the gas-phase dissociative ionization e⁻ + OsOF2 → OsOF⁺ + F + 2 e⁻
functional: CCSD(T)//ωB97X-D3(BJ)
remark: not checked against measurements; some of this molecule's thresholds have a large triples correction; a ground state's spin is unsure
0 K thermochemical limit for the reaction: 14.30 eV

amorphous phase of In-Ga-Zn-O with 2:2:1 cation stoichiometry, 28 Ga atoms, defect-free, quenched sample 5
functional: HSE06 on r2SCAN geometries
remark: such values missed their lab check; a learned potential made the glass
mean absolute ⁷¹Ga quadrupolar coupling constant C_Q over all sites: 16.3 MHz
average magnitude of C_Q(⁷¹Ga) for the 14 Ga atoms bonded to 4 O: 17.5 MHz
average magnitude of C_Q(⁷¹Ga) for the 12 Ga atoms bonded to 5 O: 13.9 MHz

polar o-phase (Pca21) Hf$_{0.5}$Zr$_{0.5}$O$_2$ (111) film with 5 layers of metal ions and vacuum on both sides, polar axis c, Hf and Zr in alternate planes, with 1 HF taken up on each face per 45 Å² cell
functional: r2SCAN+rVV10
remark: not checked against measurements
polar displacement in the middle of the film as a fraction of the bulk value, along the bulk displacement direction: 73 %
magnitude of the in-plane cation–anion polar displacement at the film center: 0.213 Å
polar displacement Δz (cation minus anion) in the central layers of the slab, toward the positive surface: 0.063 Å

the gas-phase reaction CH3OH → HCHO + H2
functional: r2SCAN+rVV10//PBE0-D3(BJ)
remark: not checked against measurements
enthalpy change for the reaction at 298 K: 97.2 kJ mol⁻¹